| compound | system | theory | remark | mean initial-state O 1s binding-energy shift (relative to the same atoms without the defect) [eV] |
|---|---|---|---|---|
| amorphous InGaZnO4 (cooled at 270 K/ps) | 12 O atoms (those within 4 Å of the defect) at an O vacancy (charge 0; the missing O was bonded to 1 In, 1 Ga and 2 Zn; nearest metals Ga at 1.5 Å, In at 1.9 Å, Zn at 2.2 Å, Zn at 2.5 Å and In at 3.5 Å) | DFT (r2SCAN) | not checked against measurements; a learned potential made the glass | 0.03 |